{"formula": "Ge(100) covered by Os(10-10)", "xc": "r²SCAN+rVV10 with HSE06 band edges", "remark": "this method failed a lab check: a barrier's change between two metals on one substrate", "Schottky barrier Φn [eV]": 0.516, "Schottky barrier Φp [eV]": 0.155, "experiment": "Os on Ge: Schottky barrier for electrons = 0.4 eV (300 K, n-type)"}
{"formula": "ML MoSe2 in contact with Hf(10-10)", "xc": "r²SCAN+rVV10 with HSE06 band edges", "remark": "this method failed a lab check: a barrier's change between two contacts, against spectra", "Schottky barrier Φn [eV]": 0.726, "Schottky barrier Φp [eV]": 1.08}
{"formula": "film of CoAl(110) on corundum-type Al2O3(01−12)", "xc": "r²SCAN+rVV10 with HSE06 band edges", "Schottky barrier Φn [eV]": 3.92}
{"formula": "GaF3(10-14) covered by CoAl(110)", "xc": "r²SCAN+rVV10 with HSE06 band edges", "remark": "this method failed a lab check: a barrier's change between two metals on one substrate", "Schottky barrier Φn [eV]": 1.80, "Schottky barrier Φp [eV]": 5.96}
{"formula": "P21/c MoO2(10-1) on P3221 SiO2(10-10)", "xc": "r²SCAN+rVV10 with HSE06 band edges", "remark": "this method failed a lab check: a barrier's change between two metals on one substrate", "Schottky barrier Φn [eV]": 4.01, "Schottky barrier Φp [eV]": 3.85}
{"formula": "Ge(111) covered by Zn(0001)", "xc": "r²SCAN+rVV10 with HSE06 band edges", "remark": "this method failed a lab check: a barrier's change between two metals on one substrate", "Schottky barrier Φn [eV]": 0.650, "Schottky barrier Φp [eV]": 0.0214}
{"formula": "Ge(100) covered by NiSb2(101)", "xc": "r²SCAN+rVV10 with HSE06 band edges", "remark": "this method failed a lab check: a barrier's change between two metals on one substrate", "Schottky barrier Φn [eV]": 0.714, "Schottky barrier Φp [eV]": -0.0428}
{"formula": "PtSi–Cd2SeTe(110) interface", "xc": "r²SCAN with HSE06 band edges", "remark": "this method failed a lab check: a barrier's change between two contacts on one III–V crystal; this method failed a lab check: a barrier's change between two nitrides or other such compounds on Si or Ge", "Schottky barrier Φn [eV]": -0.182, "Schottky barrier Φp [eV]": 1.28}
{"formula": "cubic C(110) covered by WC(11-20), coincidence cell 4", "xc": "r²SCAN+rVV10 with HSE06 band edges", "remark": "this method failed a lab check: a barrier's change between two metals on one substrate", "Schottky barrier Φn [eV]": 4.10, "Schottky barrier Φp [eV]": 1.20}
{"formula": "cubic GaN(110) covered by Pt(110)", "xc": "r²SCAN+rVV10 with HSE06 band edges", "remark": "this method failed a lab check: a barrier's change between two metals on one substrate", "Schottky barrier Φn [eV]": 1.24, "Schottky barrier Φp [eV]": 1.77, "experiment": "Pt on GaN: Schottky barrier for electrons = 0.8 eV (film, unintentionally doped n-type, approximate, excess current neglected, current-voltage), Schottky barrier for holes = 1.4 eV (chemically cleaned, air-exposed surface, SXPS)"}
{"formula": "LuSi on Si(110)", "xc": "r²SCAN with HSE06 band edges", "Schottky barrier Φn [eV]": 0.342, "Schottky barrier Φp [eV]": 0.777}
{"formula": "MoN on GaAs(110)", "xc": "r²SCAN with HSE06 band edges", "remark": "this method failed a lab check: a barrier's change between two contacts on one III–V crystal; this method failed a lab check: a barrier's change between two nitrides or other such compounds on Si or Ge", "Schottky barrier Φn [eV]": 0.615, "Schottky barrier Φp [eV]": 0.610}
{"formula": "BaSrTi2O6(110) [perovskite (100)] covered by Al(100)", "xc": "r²SCAN+rVV10 with HSE06 band edges", "remark": "this method failed a lab check: a barrier's change between two metals on one substrate", "Schottky barrier Φn [eV]": 0.180, "Schottky barrier Φp [eV]": 3.12}
{"formula": "V3Si–CdSe(0001) interface", "xc": "r²SCAN with HSE06 band edges", "remark": "this method failed a lab check: a barrier's change between two contacts on one III–V crystal; this method failed a lab check: a barrier's change between two nitrides or other such compounds on Si or Ge", "Schottky barrier Φn [eV]": -0.305, "Schottky barrier Φp [eV]": 1.72}
{"formula": "SrS(100) covered by YH2(111)", "xc": "r²SCAN+rVV10 with HSE06 band edges", "remark": "this method failed a lab check: a barrier's change between two metals on one substrate", "Schottky barrier Φn [eV]": 0.388, "Schottky barrier Φp [eV]": 3.03}
{"formula": "Fe(110) on ZnWO4(010) (wolframite structure)", "xc": "r²SCAN+rVV10 with HSE06 band edges", "Schottky barrier Φn [eV]": 0.409}